{"formula": "Co2Pd(11-20) surface", "sg": "P-3m1", "case": "3.8 Å slab", "xc": "PBEsol", "remark": "doubtful: it includes the strain energy of another functional's geometry", "surface energy per unit area [J m⁻²]": 2.3}
{"formula": "Mg4GaBi", "sg": "R-3m", "case": "(11-20) surface, 4.7 Å film", "xc": "PET-MAD-S 1.6 (machine-learned potential)", "surface energy per unit area [J m⁻²]": 0.6}
{"formula": "Sr4As2O(100) surface", "sg": "I4/mmm", "case": "9.7 Å slab", "xc": "PBE+D4", "remark": "doubtful: it includes the strain energy of another functional's geometry", "surface energy per unit area [J m⁻²]": 0.7}
{"formula": "Li2ScAg2(110) surface", "sg": "C2/m", "case": "3.5 Å slab", "xc": "PBE", "remark": "doubtful: it includes the strain energy of another functional's geometry", "surface energy per unit area [J m⁻²]": 0.9}
{"formula": "zinc-blende CdTe", "sg": "F-43m", "case": "(110) surface, 20.6 Å film", "xc": "PBE", "surface energy per unit area [J m⁻²]": 0.3}
{"formula": "WSiC2(11-20) surface", "sg": "R3m", "case": "7.7 Å slab", "xc": "PBEsol", "surface energy per unit area [J m⁻²]": 2.2}
{"formula": "NaFeO2(11-20) surface", "sg": "R-3m", "case": "5.7 Å slab", "xc": "LDA", "surface energy per unit area [J m⁻²]": 1.5}
{"formula": "alpha-GeTe(11-20) surface", "case": "12.5 Å slab", "xc": "PBEsol", "surface energy per unit area [J m⁻²]": 0.3}
{"formula": "RuCuAl4(100) surface", "sg": "I422", "case": "11.9 Å slab", "xc": "PET-MAD-S 1.6 (machine-learned potential)", "surface energy per unit area [J m⁻²]": 2.0}
{"formula": "NbCu", "sg": "P63/mmc", "case": "(10-10) surface, 6.9 Å film", "xc": "PET-OMat-S (machine-learned potential)", "surface energy per unit area [J m⁻²]": 1.0}
{"formula": "m-ZrO2(010) surface", "case": "7.9 Å slab", "xc": "rigid-ion Morse (force field)", "surface energy per unit area [J m⁻²]": 3.8, "experimental value": "ZrO2 (monoclinic, P21/c): mean surface energy = 2.9 J/m² (surface enthalpy, hydrated surface, averaged over facets, calorimetry on nanoparticles)"}
{"formula": "WGe2(110) surface", "sg": "I4/mmm", "case": "4.7 Å slab", "xc": "PBE", "remark": "doubtful: it includes the strain energy of another functional's geometry", "surface energy per unit area [J m⁻²]": 1.5}
{"formula": "Ni2AuAg", "sg": "C2/m", "case": "(010) surface, 8.3 Å film", "xc": "EAM (force field)", "surface energy per unit area [J m⁻²]": 1.3}
{"formula": "CrMo3C2N2(11-20) surface", "sg": "P-3m1", "case": "7.1 Å slab", "xc": "LDA", "remark": "doubtful: it includes the strain energy of another functional's geometry", "surface energy per unit area [J m⁻²]": 3.6}
{"formula": "pseudobrookite MgTi2O5(001) surface", "case": "15.2 Å slab", "xc": "vdW-DF2", "remark": "doubtful: it includes the strain energy of another functional's geometry", "surface energy per unit area [J m⁻²]": 1.2}
{"formula": "corundum-type In2O3(10-11) surface", "case": "6.9 Å slab", "xc": "PBE", "surface energy per unit area [J m⁻²]": 0.8}